PBEsol+DMFT predicts that V2O (space group P-3m1) (on the lattice of Ti2O) has a largest lasting moment of a d shell in the paramagnet of 1.033 μB, a largest instantaneous moment of a d shell of 2.161 μB and a mass enhancement of the quasiparticles of 2.346.

r2SCAN+D3(BJ) predicts that WSTe (space group P-6m2) has a lowest optical phonon at the zone centre (negative if imaginary) of 24.51 cm⁻¹.

DFT (PBEsol) gives B3 AlSb (-2% uniaxial strain along [111]) a calculated band gap of 0.9 eV. In experiments on unstrained AlSb (sphalerite, F-43m), the band gap is 1.6 eV (298 K).

r2SCAN meta-GGA predicts that Ga4Se2TeS3 (space group P1) has an electron effective mass of 0.23 m_e.